First-principles data

| Formula | Symmetry | Case | Theory | Remark | Result | experiment |
|---|---|---|---|---|---|---|
| USbS | P4/nmm, No. 129 | (100) slab, d_slab = 4.0 Å | r²SCAN | - | computed band gap 0.00 eV | - |
| AgCu3Zn4 | P4/mmm, No. 123 | Ga at the Cu position (site 3 of 3), 1 out of 12 | PET-OMAD-S (machine-learned potential) | - | substitution energy 0.22 eV | - |
| 2H-YCuO2 | - | (11-20) slab, d_slab = 3.5 Å | r²SCAN+D3(BJ) | - | ionization energy 5.02 eV | - |
| In3GaAlSb5 | Imm2, No. 44 | - | GGA-PBEsol | - | energy of formation -0.08 eV/atom | - |
| CsLaSTe | R3m, No. 160 | (11-20) slab, d_slab = 4.5 Å | r²SCAN | - | computed smallest direct gap 2.939 eV | - |
| Cu2InAlTe4 | I-4 | (100) surface, 12.2 Å film | PBEsol+D3(BJ) | - | electron affinity 3.58 eV | - |
| RbAgH2Br4 | I222 | (100) surface, 9.2 Å film | PET-MAD-S 1.6+D3(BJ) (machine-learned potential) | - | surface energy 0.33 J/m2 | - |
| RhZn2Ga | P63/mmc, No. 194 | neutral Zn antisite on the Ga site, 32-atom simulation cell, with respect to the elemental phases | r²SCAN | - | defect formation energy 0.41 eV | - |
| La2Au4CuGa3 | P-4m2 | Ni substituting for Au (site 2 of 3), 1 in 16 | SevenNet-l3i5 (machine-learned potential) | - | substitution energy 0.27 eV | - |
| Mo3Zn2N | P4132 | (001) surface, 5.0 Å film | r²SCAN | - | work function 4.12 eV | - |
| Ca2TiPt3Si4 | C222, No. 21 | Pd at the Pt position (4-fold site), 1 out of 9 | BEEF-vdW | - | density of states within about 0.4 eV of the Fermi level 0.491 states/eV per atom | - |
| rutile SnO2 | - | Lu at the Sn position, 1 out of 8 | HSE | doubtful: the moment doesn't fit the electron count, so bands are partly filled on this k-mesh | computed widest gap near the Fermi level 2.587 eV; computed gap between filled and empty levels 0.000 eV; net spin moment of the cell 0.750 μB; largest spin moment on one atom 0.200 μB | undoped SnO2 (P42/mnm): band gap = 3.6 eV (bulk) |
| Ba5Mg4In4 | C2/m, No. 12 | (101) slab, d_slab = 9.4 Å | AM05 | doubtful: it includes the strain energy of another functional's geometry | surface energy 0.61 J/m2 | - |
| BaCoSeSO8 | Cm, No. 8 | - | r²SCAN | - | net moment 0.25 μB/atom | - |
| Sr2Pd3P3 | Immm, No. 71 | - | vdW-DF-cx | - | density of states within about 0.4 eV of the Fermi level 0.370 states/eV per atom | - |
| VAlF5 | Immm, No. 71 | (001) slab, d_slab = 3.8 Å | PBEsol+U | - | largest spin moment on one atom 2.927 μB | - |
| YPtAg | Cmcm | (010) surface, 19.0 Å film | r²SCAN | - | work function 2.60 eV | - |
| YLuNi8Cd2 | P-4m2, No. 115 | - | BEEF-vdW | - | density of states within about 0.4 eV of the Fermi level 0.934 states/eV per atom; energy of mixing from YNi4Cd and LuNi4Cd in the F-43m structure 0.278 meV/atom | - |
| V5Si | Cmmm, No. 65 | - | GGA-PBEsol | - | bulk modulus 203 GPa | - |
| Ga5Al3As2Sb6 | Pm, No. 6 | - | r²SCAN+D3(BJ) | - | computed widest gap near the Fermi level 0.230 eV; computed gap between filled and empty levels 0.230 eV | - |
| CaCu11Si | P-1, No. 2 | neutral missing Cu atom (next to 8 Cu and 2 Si), 26-atom simulation cell, with respect to the elemental phases | GGA-PBEsol | - | defect formation energy 1.07 eV | - |
| VRu3Si2 | P4/mmm, No. 123 | (110) slab, d_slab = 8.2 Å | rMS-RPBEl | doubtful: it includes the strain energy of another functional's geometry | surface energy 2.08 J/m2 | - |
| La3Rh2PtSn3 | P-62m, No. 189 | - | vdW-DF2 | doubtful: it includes the strain energy of another functional's geometry | energy of formation -0.80 eV/atom | - |
| MgCd2Zn3Te6 | Pmm2, No. 25 | As at the Te position (site 3 of 6), 1 out of 12 | r²SCAN+rVV10 | doubtful | net spin moment of the cell 0.407 μB; largest spin moment on one atom 0.064 μB | - |
| YbNi2Si2 | I4/mmm, No. 139 | - | GGA-PBEsol | doubtful: the average over energy may be far from the value at the Fermi level itself, and can even change the other way | density of states within about 0.4 eV of the Fermi level 2.489 states/eV per atom | - |
| CdZn2S2Se | R3m, No. 160 | (11-20) slab, d_slab = 7.9 Å | r²SCAN+D4 | - | electron affinity 3.69 eV | - |
| Ge3NO4F3 | R3, No. 146 | - | HSEsol | - | computed band gap 2.77 eV | - |
| Sc2PdCu2 | P4/mbm, No. 127 | - | SG4 | - | density of states within about 0.4 eV of the Fermi level 0.787 states/eV per atom | - |
| RuSe2 | C2/m, No. 12 | 2D form, number of layers: 1 | DFT-LDA | - | electron affinity 4.58 eV | - |
| MnPdS2 | R-3m, No. 166 | (10-10) slab, d_slab = 4.5 Å | MACE-MPA-0 (machine-learned potential) | - | surface energy 0.75 J/m2 | - |
| stannite Cu2ZnGeS4 | - | Si at the Zn position, 1 out of 4 | HSE | doubtful | net spin moment of the cell 0.000 μB | - |
| W3Se2S3Te | Cm, No. 8 | - | r²SCAN+D3(BJ) | - | density 8.547 g/cm³; mean distance to the nearest neighbour 2.464 Å; lattice constant a 13.19 Å; lattice constant b 3.275 Å; lattice constant c 10.10 Å; β of the conventional cell 123.8 ° | - |